First-principles data

With DFT-r2SCAN, we obtain for wurtzite-type Al₀.₇₅Sc₀.₂₅N containing O at 6.25% of anion sites and charge-balancing cation vacancies at 2.08% of cation sites (uniform switching path through layered-hexagonal, (0001) film, ε_biax = -2%, one quasirandom Al₃₅Sc₁₂N₄₅O₃ cell) a Ps along c (ΔP/2) of 123.6 μC/cm².
With r2SCAN+rVV10, we obtain for polar orthorhombic Hf₀.₅Zr₀.₅O₂ (space group Pca2₁) (biaxially strained (+3%) (101) film, single Hf₁₆Zr₁₆O₆₄ SQS, coherent polarization reversal through the tetragonal structure) (remark: not checked against measurements; the tetragonal structure is distorted) a Ps along c (ΔP/2) of 43.0 μC/cm² and a spontaneous polarization in the film thickness direction of 30.1 μC/cm².
Calculations on polar orthorhombic (Pca21) HfO2 with Y on 6.25% of the cation sites and compensating vacancies on 1.56% of the O sites, with the dopants filling adjacent cation planes in turn, normal to the polar phase's c axis (stress-free, Hf30Y2O63 cell, uniform polarization reversal through the tetragonal structure) with r2SCAN+rVV10 yield a Ps along c (ΔP/2) of 49.6 μC/cm², an average displacement of the anions with respect to the cations of 0.540 angstrom and an effective anion charge averaged over the switching path of -1.95 e.